When TiSi<sub>2</sub> deposition by thermal ALD on (111)-oriented, silicon-terminated C54 TiSi<sub>2</sub> exposed to TiBr<sub>4</sub> and then SiH<sub>3</sub>CH<sub>3</sub> in each cycle (doses: 10 Pa for 2 s then 100 Pa for 10 s, with 5 s purges) is calculated with a mean-field microkinetic model on RPBE//rev-vdW-DF2 (worse than guessing on published processes) (remark: this model missed its lab check; saturation is unsure, as dense layers rebuild the surface; no growth of TiSi2, with solid C favoured; that may be false, as this functional puts deposition too far uphill), the net Si deposition per ALD cycle at 200 °C is 0.00 atoms/nm², the net Ti deposition per ALD cycle at 200 °C is 0.00 atoms/nm², the net Si deposition per ALD cycle at 300 °C is 0.00 atoms/nm², the net Ti deposition per ALD cycle at 300 °C is 0.00 atoms/nm², the net Si deposition per ALD cycle at 400 °C is 0.00 atoms/nm² and the net Ti deposition per ALD cycle at 400 °C is 0.00 atoms/nm².

When the three-pulse thermal ALD process for WSi<sub>2</sub> with WF<sub>6</sub> first, SiH<sub>4</sub> second and H<sub>2</sub> third on Si-terminated tetragonal WSi<sub>2</sub>(112) (doses: 10 Pa for 2 s then 100 Pa for 10 s then 100 Pa for 10 s, with 5 s purges) is calculated with a mean-field microkinetic model on RPBE//rev-vdW-DF2 (worse than guessing on published processes) (remark: this model missed its lab check; some by-products' volatility is assumed; saturation is unsure, as dense layers rebuild the surface; self-limited growth, off the film's composition), the net Si deposition per ALD cycle at 400 °C is 0.00 atoms/nm² and the net W deposition per ALD cycle at 400 °C is 0.15 atoms/nm².

When the TaSi<sub>2</sub> film grown by thermal ALD from successive TaCl<sub>5</sub>, Si<sub>2</sub>Cl<sub>6</sub> and H<sub>2</sub> exposures, in that order, on Si-terminated TaSi<sub>2</sub>(10-12) (doses: 10 Pa for 2 s then 100 Pa for 10 s then 100 Pa for 10 s, with 5 s purges) is calculated with a mean-field microkinetic model on r2SCAN+rVV10//rev-vdW-DF2 (worse than guessing on published processes) (remark: this model missed its lab check; some by-products' volatility is assumed; no growth of TaSi2; that may be false, as this functional puts deposition too far uphill; not yet steady), the net Si deposition per ALD cycle at 100 °C is 0.00 atoms/nm², the net Ta deposition per ALD cycle at 100 °C is 0.00 atoms/nm², the net Si deposition per ALD cycle at 200 °C is 0.00 atoms/nm² and the net Ta deposition per ALD cycle at 200 °C is 0.00 atoms/nm².